{"formula": "CoNi2Ga", "sg": "P4/mmm", "case": "-1% uniaxial strain along [001]", "xc": "PBEsol+DMFT", "largest long-lived d-shell local moment in the paramagnetic state [Bohr magnetons]": 1.211, "largest instantaneous d-electron local moment [Bohr magnetons]": 1.683, "effective mass enhancement": 3.220}
{"formula": "ZrNbMo", "sg": "I4mm", "xc": "PBEsol+DMFT", "largest long-lived d-shell local moment in the paramagnetic state [Bohr magnetons]": 0.152, "largest instantaneous d-electron local moment [Bohr magnetons]": 1.747, "effective mass enhancement": 1.089}
{"formula": "VReP2", "sg": "P-3m1", "xc": "PBEsol+DMFT", "largest long-lived d-shell local moment in the paramagnetic state [Bohr magnetons]": 0.195, "largest instantaneous d-electron local moment [Bohr magnetons]": 1.823, "effective mass enhancement": 1.156}
{"formula": "ZnMnSn", "sg": "P4/nmm", "xc": "PBEsol+DMFT", "remark": "not the ground state", "largest long-lived d-shell local moment in the paramagnetic state [Bohr magnetons]": 3.110, "largest instantaneous d-electron local moment [Bohr magnetons]": 3.345}
{"formula": "Zr2PdSb3", "sg": "P-4m2", "xc": "PBEsol+DMFT", "largest long-lived d-shell local moment in the paramagnetic state [Bohr magnetons]": 0.013, "largest instantaneous d-electron local moment [Bohr magnetons]": 0.752, "effective mass enhancement": 1.007}
{"formula": "FeAlGa", "sg": "Fdd2", "xc": "PBEsol+DMFT", "largest long-lived d-shell local moment in the paramagnetic state [Bohr magnetons]": 0.060, "largest instantaneous d-electron local moment [Bohr magnetons]": 1.709}
{"formula": "TiNiPtAl", "sg": "F-43m", "xc": "PBEsol+DMFT", "largest long-lived d-shell local moment in the paramagnetic state [Bohr magnetons]": 0.151, "largest instantaneous d-electron local moment [Bohr magnetons]": 1.574, "effective mass enhancement": 1.303}
{"formula": "V2Pd5Pt", "sg": "I4/mmm", "xc": "PBEsol+DMFT", "remark": "not the ground state", "largest long-lived d-shell local moment in the paramagnetic state [Bohr magnetons]": 1.557, "largest instantaneous d-electron local moment [Bohr magnetons]": 2.343, "effective mass enhancement": 2.360}